Simulation summary

We ran DFT (PBEsol) on ordered Ge<sub>0.5</sub>SiSn<sub>0.5</sub>C (space group P3m1) (sheared by +5.4% between the [1-100] and [11-20] axes) (remark: doubtful: the k-mesh, or the interpolation on it, may be too coarse) and found that its intrinsic resistivity at 300 K is 32.5 μΩ·cm.